ωB97M-V/SMD//B3LYP-D4 with no outer waters gives the aqueous [Cu(HO$_{2}$)(H$_{2}$O$_{2}$)(O$_{2}$)(H$_{2}$O)] complex (square planar, triplet, ligand bound by 2 O and 1 OH, protonated at O ×2 and coordinated O; ligand, in any protonation state: peroxide) (remark: a ligand is largely a radical, so the oxidation state is only formal) a spin population on Cu of 0.59.

harmonic transition-state theory on rev-vdW-DF2 predicts that the reaction Cu(P(CH3)3)(Cp)* → Cu(cyclo[CCHCHCHCH])(P(CH3)3)* + H* on Al-terminated θ-CuAl2(001) precovered with 6.0 C2H5 per nm² (1.83 nm² cell) (remark: this method missed its lab check on clean surfaces' barriers; the barrier may be too high, as the path starts above the reactants' lowest state; the surface itself rearranges; the layer rearranges into a higher form than its reference, and a lower one may exist; the search may have missed a lower arrangement of the layer; may be too fast, as any rise to the separated fragments isn't counted) has a log10 γ (reaction probability per gas-phase collision with the surface, no blocking by the layer, 300 °C) of -25.8.

r²SCAN+rVV10 gives the band of the antisymmetric C-H stretch of CH3 bonded to N (the higher in wavenumber of 2 such; 2 modes per cell) at the reacting site before the step O-Hf(C5H5)(NMe2)(OH)* + H2O → O-Hf(C5H5)(OH)2* + HNMe2 (earlier: HfCp(NMe2)3 binds at O-H and loses NMe2 as HNMe2, then H2O replaces the grafted group's NMe2 with OH, releasing HNMe2) on α-cristobalite SiO2(101) with 4.9 single silanols per nm² (1.6 nm² cell) a bond length averaged over the stretching bonds of 1.093 angstrom and a Cartesian force constant of the bonded pair projected onto the bond axis of 29.8 eV/Å².

rev-vdW-DF2 gives H$_{2}$* dissociation to 2 H* on (CH$_{3}$)$_{3}$CN/Mo(321) at a coverage of 3.0 (CH$_{3}$)$_{3}$CN/nm² (slab area 1.67 × 10⁻¹⁴ cm² per cell) (remark: this method missed its lab check on clean surfaces' barriers; the layer has a lower arrangement that the search missed; the layer rearranges into a higher form than its reference, and a lower one may exist; the search may have missed a lower arrangement of the layer) a transition-state energy relative to the separately adsorbed products of 1.52 eV and a transition-state energy relative to the gas-phase reactant of -0.19 eV.

r²SCAN on HSE06 geometries gives Ge incorporated on the Al sublattice complexed with La incorporated on the Al sublattice (Ge$_\text{Al}$–La$_\text{Al}$) in alpha-aluminium oxide (R-3c, rhombohedral) (charge 0, spin 1/2, about C1 symmetry, nucleus: O with 3 Al at 1.84 to 1.98 Å, 1 Ge at 2.15 Å and 1 La at 2.82 Å, 2.15 Å from the atom with the most spin) (remark: this charge is never the stable one; in a test radical the isotropic part was over 25% off the all-electron value) a ¹⁷O isotropic hyperfine coupling constant of -147 MHz and an electron–nuclear dipolar coupling constant T for ¹⁷O (A∥ = A$_{iso}$ + 2T) of -22.6 MHz.

r²SCAN+rVV10//rev-vdW-DF2 predicts that atomic F adsorbed on Al-terminated γ-TiAl(110) precovered with 21.2 F per nm² (1.37 nm² cell) (remark: the same calculation in rev-vdW-DF2 missed its lab check on clean surfaces; the surface itself rearranges; an adsorbed state may be short-lived; the layer has a lower arrangement that the search missed; may include a further rebuilding of the surface; the layer is metastable; the slab's lower magnetic state isn't used) has an adsorption energy, with more negative values meaning stronger binding of -6.04 eV.

PBEsol on HSE06 geometries predicts that In incorporated on the Ga sublattice complexed with Mg incorporated on the Ga sublattice (In$_\text{Ga}$–Mg$_\text{Ga}$) in hexagonal gallium(III) nitride (charge 0, spin 1/2, about C1 symmetry, nucleus: Mg with 4 N at 2.03 to 2.05 Å, part of the defect, 2.05 Å from the atom with the most spin) (remark: may not be the lowest state of this charge; the cell is far too small for this state; not a gapped ground state in this method; sensitive to the k-mesh; the isotropic part lacks core polarization) has a ²⁵Mg Fermi contact term a$_{iso}$ of 1.13 MHz and a b(²⁵Mg) = (A∥ − a)/2 of -0.15 MHz.

LAK on r²SCAN geometries gives the 99 O atoms in non-crystalline In–Ga–Zn oxide with [In]:[Ga]:[Zn] = 1:2:1 (quenched sample no. 5, free of defects) (remark: such values missed their lab check; a learned potential made the glass) an average magnitude of the ¹⁷O quadrupole coupling constant C_Q over all O atoms of 3.84 MHz, a magnitude of the ¹⁷O quadrupole coupling constant C_Q averaged over the 65 atoms with 3 metal nearest neighbors of 4.56 MHz and a magnitude of the ¹⁷O quadrupole coupling constant C_Q averaged over the 33 atoms with 4 metal nearest neighbors of 2.40 MHz.